Computed values

BeZnO2 (C2/m, monoclinic) was studied in PBEsol, where its lowest optical phonon at the zone centre (negative if imaginary) equals -381.9 cm⁻¹, its mean electronic relative permittivity equals 3.864 and its long-wavelength refractive index (mean over directions) equals 1.966.
Within PBE, Hf2NSe (Pmm2, orthorhombic) (on the lattice of Hf2NS) is found to have a density of states within about 0.2 eV of the Fermi level of 0.467 states/eV per atom and a mean Fermi velocity of 3.889 10⁵ m/s.
ordered Mg0.5Cd0.5WO4 (P2, monoclinic) was studied in r2SCAN, where its lattice constant a equals 4.859 Å, its lattice constant b equals 5.810 Å, its lattice constant c equals 5.032 Å, its density equals 7.395 g/cm³, its mean distance to the nearest neighbour equals 1.896 Å and its β of the conventional cell equals 91.15 °.
Within r2SCAN, PdCo2NiSi8 (C2/m, monoclinic) is found to have a volume of 13.3 Å³/atom.
Within LDA, Co5Pd (Cm, monoclinic) (no spin) is found to have a density of states within about 0.2 eV of the Fermi level of 2.900 states/eV per atom.
ordered KSn0.5Ge0.5Cl3 (Pm, monoclinic) (+0.75% biaxial strain in the (100) plane) was studied in LAK, where its electron effective mass equals 2.34 m_e.
HgAl3 (P-6m2, hexagonal) was studied in r2SCAN (remark: without LO-TO splitting), where its highest zone-center phonon equals 319 cm-1.
Cr2OF5 (C2, monoclinic) was studied in PBE+U, where its magnetic moment equals 0.62 μB/atom.